DFT results

Task: estimate the hybrid DFT (HSE06) result for a H interstitial defect paired with a substitutional Ge atom in c-elemental silicon (charge 0, spin 1/2, about C3v symmetry, nucleus: Si with 4 Si at 2.34 to 2.36 Å, 8.15 Å from the atom with the most spin, mean of 3 alike) (remark: this charge is never the stable one; probably depends on the cell's size; the isotropic part lacks core polarization).
Answer: weakest principal silicon-29 hyperfine coupling -22.8 MHz, ²⁹Si A-tensor principal component of second-largest magnitude -23.3 MHz and ²⁹Si A-tensor eigenvalue of greatest magnitude -25.2 MHz